Computed values

wurtzite aluminium nitride in #186, magnesium-for-aluminum substitution complexed with a zinc-for-aluminum substitution, charge 0, spin 1, about Cs symmetry, nucleus: Al with 4 N at 1.88 to 1.89 Å, 1.88 Å from the atom with the most spin, mean of 2 alike by PBEsol on HSE06 geometries => quadrupole coupling eQVzz/h of ²⁷Al 2.57 MHz, net spin on the atom (in its Voronoi cell) 0.003 electrons
α-Al2O3 in R-3c, C on O's site next to C on O's site, charge 0, spin 1, about C1 symmetry, nucleus: Al with 5 O at 1.86 to 2.02 Å and 1 C at 2.05 Å, 2.95 Å from the atom with the most spin by PBEsol on HSE06 geometries => quadrupole coupling eQVzz/h of ²⁷Al -4.88 MHz, net spin on the atom (in its Voronoi cell) 0.080 electrons